Simulation summary

With TASK, we obtain for a (100)-oriented surface of orthorhombic Ga2InAsSb2 [Imm2] (8.6 Å thick film) an E_vac − E_CBM of 3.38 eV.

Calculations on a (101)-oriented surface of tetragonal Ga4Rh5Mo [P4/mmm] (11.3 Å thick film) with r2SCAN+rVV10 yield a density of states N(E) averaged over approximately EF ± 0.2 eV of 0.495 states/eV per atom.

With MACE-MPA-0 (machine-learned potential), we obtain for Ga3B2NP4 [R3m] a V/N of 15.0 Å^3/atom.

With rMS-RPBEl, we obtain for a neutral missing Sr atom (next to 4 Au and 8 Ge) in orthorhombic AuSr2Ge3 [Fmmm] (supercell size: 24 atoms) a density of states N(E) averaged over approximately EF ± 0.4 eV of 0.321 states/eV per atom.

With HISS, we obtain for a (010)-oriented surface of monoclinic ZnMg3Ca [P2_1/m] (6.4 Å thick film) (remark: doubtful: it includes the strain energy of another functional's geometry) a γ_surf of 0.73 J/m².

With HSE, we obtain for a (10-10)-oriented surface of trigonal SrBa2S3 [P-3m1] (15.2 Å thick film) an ionization potential (IP) of 4.21 eV.

With HSE12, we obtain for a (100)-oriented surface of orthorhombic ZnBaO2 [Pna2_1] (12.6 Å thick film) an ionization potential (IP) of 3.82 eV.

With r2SCAN+rVV10, we obtain for orthorhombic NiCo3Ti2Si4 [C222] a V/N of 12.5 Å^3/atom.

With r²SCAN, we obtain for a (001)-oriented surface of orthorhombic TcUC2 [Pnma] (5.5 Å thick film) an average nearest-neighbor distance ⟨dNN⟩ of 2.062 Å, a geometric slab thickness excluding atomic radii of 4.768 Å and a shortest nearest-neighbor distance of 1.912 Å.

Calculations on orthorhombic ordered Cd0.8Zn0.2S [Imm2] with GGA-PBEsol (remark: doubtful) yield a low-frequency dielectric constant of 9.8.

Calculations on a (11-20)-oriented surface of trigonal Sn6CuAu2Ni3 [P-31m] (10.6 Å thick film) with SCAN+rVV10 (remark: doubtful: it includes the strain energy of another functional's geometry) yield a γ_surf of 1.17 J/m².

Calculations on YCuSe2 [P2/m] with PET-OMat-S (machine-learned potential) yield an incompressibility of 53 GPa.